* BaMgAg (P4/nmm): r2SCAN intrinsic resistivity at 300 K 39.8 μΩ cm
* YAlSi2 (P-3m1): PBEsol intrinsic resistivity at 300 K 24.1 μΩ cm